Hf3ZnN (No. 63) / r2SCAN / mean atomic volume: 16.3 Å^3/atom
Ti6Ga2O (No. 225), Ti-site Sc (ScTi) / the study of a defect (r2SCAN, against HSE06's band edges) / defect formation energy at mid-gap under the most favorable growth conditions: 1.16 eV
Sc4TaN5 (No. 12) / r2SCAN+rVV10 / ρ: 6.50 g/cm3 / signed distance to the hull of all other phases (positive above): 23 meV per atom / cohesion energy: 7.02 eV atom⁻¹ / electronic DOS g(EF): 0.19 per eV per atom
MgIn2S4 (Imma) / r2SCAN / calculated band gap: 1.52 eV